crystal, system, theory, remark, stretched Al-Cl bond length in the TS geometry (bond breaking) [Å], "abs(ν_imag) at the TS, rigid slab [cm-1]", "Q_ads^TS (Bader, net) [e]", change in forward activation energy on including zero-point energy [eV]
the reaction Al(CH3)2Cl* → Al(CH3)2* + Cl* on Al-terminated θ-CuAl2(001) precovered with 15.7 Al per nm², 1.46 nm² cell, rev-vdW-DF2, the surface itself rearranges, 3.36, 35, -0.52, -0.02